Calculated properties

According to PBE, rock-salt HfN in Fm3̄m, no. 225 has a calculated density of 13.58 g/cm^3, a mean nearest-neighbour (NN) spacing of 2.274 Å, a cell parameter a of 4.549 Å and an average Hf-site bond length (6 nearest neighbors) of 2.274 Å. As measured, it has a density of 13.8 g/cm³ and a = 4.524 Å (B1 (NaCl)).

According to PBEsol, TiSnO₄ in R3̄m, no. 166 has a calculated density of 6.339 g/cm^3, a mean nearest-neighbour (NN) spacing of 2.117 Å, a cell parameter a of 3.427 Å, a lattice parameter c of 17.82 Å and an average Ti-site bond length (8 nearest neighbors) of 2.108 Å.